First-principles data

At the DFT (PBEsol) level, ErPb7S8 (I4/mmm, no. 139) (pair in the far arrangement) shows a closest separation of the Er atom pair of 5.875 Å.
According to DFT (r2SCAN), Sn replacing Zn (Sn_Zn) in CaIn5Zn (P4/mmm, no. 123) (1 in every 4 substituted) has a substitutional energy of 0.52 eV.
According to DFT (r2SCAN), a neutral N interstitial in PtNi6Ge (P-6m2) (24-atom cell) has a density of states within about 0.4 eV of the Fermi energy of 1.008 states/eV per atom, a spin polarization around the Fermi energy of -39.95 % and a largest atomic spin magnetic moment of 0.524 Bohr magnetons.
According to DFT (PBEsol), the (11-20) surface of Al2C (P-3m1) (4.6 Å film) has a surface energy γ of 2.12 J m⁻².
According to HSE06+BSE, the (110) surface of Al2SiS (I-42d) (3.9 Å film) has a lowest direct exciton binding energy of 0.938 eV and a lowest optically allowed excitonic transition energy of 1.349 eV.
According to DFT (PBEsol), Co2MnPb (Fm-3m, no. 225) has a net magnetic moment μ of 1.27 μB/atom.
According to DFT-LDA, FePdRhZn(110) surface (F-43m, no. 216) (film 8.4 angstroms in thickness) has a calculated energy gap of 0.00 eV.
According to hybrid DFT (HSE06), C5GeSi5Sn (Pm, no. 6) has a density of states within about 0.4 eV of the Fermi energy of 0.059 states/eV per atom.